Within optB88-vdW, VNb2ZrN4 (P2/m) (moments aligned ferromagnetically) is found to have a DOS near EF (about ±0.4 eV) of 0.563 states/eV per atom, a DOS spin polarization near EF of 24.71 % and a maximum local spin moment of 1.342 Bohr magnetons.